DFT results

Zr2BN (Cmcm) by MS1 -> volume per atom 12.9 Å³ per atom
Ir2InB (Cmcm) by PET-OMat-S (machine-learned potential) -> volume per atom 14.1 Å³ per atom
Al2Nb5Ti (P-4m2) by DFT-r2SCAN -> volume per atom 17.3 Å³ per atom
PtSSe (P63mc) by rev-vdW-DF2 -> volume per atom 20.4 Å³ per atom